Q: What does r²SCAN give for BaAgF6 (P-1)?
A: The density is 5.17 g/cc, the E_compound − E_competing phases is -48 meV per atom and the cohesive energy Ec is 3.53 eV per atom.

Q: What does GGA-PBE give for LaPt5As (P4/mmm)?
A: The density is 15.39 g/cc, the E_compound − E_competing phases is 157 meV per atom, the cohesive energy Ec is 5.56 eV per atom and the Fermi-level density of states is 0.43 per eV per atom.